First-principles data

formula	space group	case	method	remark	result
SnSi2C3	P3m1	-	rVV10	doubtful: it includes the strain energy of another functional's geometry	energy of formation 0.26 eV per atom
Nb1 Si4 V2 Zr1	Pmm2	12 GPa	WC	-	calculated band gap 0.00 eV
O8 Ti3 V1	C222	ε_[100] = -2%, uniaxial	PET-OMat-S (machine-learned potential)	-	energy relative to the unstrained cell 2.272 meV/atom; uniaxial stress, positive in tension -3.054 GPa
Pb1 Sn1	R-3m	biaxially strained by +1.5% in the (10-10) plane	PBE	-	lattice constant a 3.426 Å; lattice constant c 17.55 Å; density 8.938 g/cm³; mean distance to the nearest neighbour 3.426 Å; shortest distance from Sn to its first shell of neighbours 3.426 Å; longest distance from Sn to its first shell of neighbours 3.593 Å
O6 Sn1 Sr2 Zr1	I4/m	biaxially strained by +2.25% in the (001) plane	rigid-ion Morse (force field)	-	energy relative to the unstrained cell 12.22 meV/atom; mean in-plane stress, positive in tension 6.092 GPa
Fe4Pd2PtNi	C2/m	-	MACE-MPA-0 (machine-learned potential)	-	lowest optical phonon at the zone centre (negative if imaginary) 70.56 cm⁻¹
Ge1 O4 Zr1	P21/m	ε_[010] = +1%, uniaxial	PBE	-	mean electron mass 1.25 electron masses
N1 W1	P63mc	-	PBE	-	density of states within about 0.4 eV of the Fermi level 0.381 states/eV per atom